Simulation summary

Formula; Symmetry; Theory; Volume per atom [Å³/atom]
CaCo12B6; No. 166; r²SCAN; 9.8
LaRuSb; P213; r²SCAN; 27.4